First-principles data

1. triclinic FeW4(N3)23NF in #1: r²SCAN+rVV10 (remark: the magnetic order is undecided) largest atomic moment 3.42 μB, magnetisation 0.05 T, lead of parallel spins over the best other order 0.0 meV per magnetic atom
2. ScHf3W2C6 in P3m1: DFT (r2SCAN) net moment 0.00 μB per atom
3. PaFe4B in P6/mmm: DFT (r2SCAN) bulk modulus 166 GPa
4. tetragonal NaCa3Dy2Ru6Si6 in #99: DFT (r2SCAN) (remark: 4f moments left out) net moment 0.00 μB per atom
5. GaSb-I(100): r²SCAN+rVV10 surface energy 0.88 J/m²
6. tetragonal La5RuS4 in #87: DFT (r2SCAN) energy above competing phases 38 meV/atom
7. Ca3MgSi4O12 in Ia-3: DFT (r2SCAN) bulk modulus 169 GPa
8. monoclinic Ac2MgHfSe6 in #14: r²SCAN+rVV10 density 7.05 g/cm³, energy above competing phases -5 meV/atom, cohesive energy 5.22 eV/atom
9. MoCoB in Pnma: DFT (r2SCAN) energy of formation -0.38 eV per atom
10. triclinic LiHf6Zr10O29N in #1: DFT (r2SCAN) energy above competing phases 86 meV/atom
11. tetragonal Mg29Ga2Te32 in #111: r²SCAN+rVV10 shear modulus 13 GPa, Young's modulus 34 GPa
12. monoclinic TiMo7N12(001) in #8: DFT-PBEsol surface energy 1.73 J/m²
13. tetragonal NiTi17N18 in #123: DFT (r2SCAN) volume 9.4 Å³ per atom
14. BeTe in Pnma, interstitial H: the study of a defect (r²SCAN, against HSE06's band edges) defect's formation energy in mid-gap, under the growth that favours it 1.00 eV
15. Zn3Al2Ge3As8 in I-43m: r²SCAN+rVV10 volume 22.5 Å³ per atom
16. monoclinic Ba18Y11BiMo6O54 in #12: DFT (r2SCAN) volume 15.5 Å³ per atom